Computed values

Within r2SCAN+rVV10, a surface Al atom (bonded to 3 O, and to N of the adsorbate; 0.2 Å below the adsorbate-free surface's top heavy atom) beside intact adsorbed aniline on bare non-crystalline Al₂O₃ (areal coverage of 0.90 per square nanometer) (remark: one small patch, and a learned potential made the glass) is found to have a shortest bond length Al-O of 1.70 Å, a longest bond length Al-O of 1.80 Å and a bond length Al-N (to the adsorbate) of 2.03 Å.